Task: estimate the PET-OMat-S (machine-learned potential) result for the (11-20) face of rhombohedral NiPd (R-3m, no. 166) (4.0 Å slab).
Answer: E_surf 1.73 J m⁻²

Q: What does PBE+D3(BJ) give for the (101) face of tetragonal NaGaSe2 (I4/mcm, no. 140) (4.9 Å slab) (remark: doubtful: it includes the strain energy of another functional's geometry)?
A: The E_surf is 0.36 J m⁻².

Q: What does DFT-PBEsol give for the (110) surface of ScInAl2N4 (Imma) (8.7 Å film)?
A: The E_surf is 1.09 J m⁻².

Q: What does PBEsol+D3(BJ) give for the (001) face of orthorhombic CaBi2 (Cmcm, no. 63) (4.5 Å slab) (remark: doubtful: it includes the strain energy of another functional's geometry)?
A: The E_surf is 0.89 J m⁻².

Task: estimate the DFT-PBEsol result for the (001) face of tetragonal Sc2GaN3 (I4/mmm, no. 139) (19.7 Å slab).
Answer: E_surf 1.08 J m⁻²

Task: estimate the MACE-MPA-0+D3(BJ) (machine-learned potential) result for the (11-20) face of rhombohedral Mg2LaTaO6 (R-3, no. 148) (8.4 Å slab).
Answer: E_surf 1.14 J m⁻²

Q: What does DFT (LDA) give for the (001) face of orthorhombic hafnium oxide (Pbca, no. 61) (15.3 Å slab) (remark: doubtful: it includes the strain energy of another functional's geometry)?
A: The E_surf is 1.93 J m⁻².

Task: estimate the DFT-PBE result for the (10-10) face of trigonal Hf3CN2 (P-3m1, no. 164) (8.3 Å slab) (remark: doubtful: it includes the strain energy of another functional's geometry).
Answer: E_surf 2.84 J m⁻²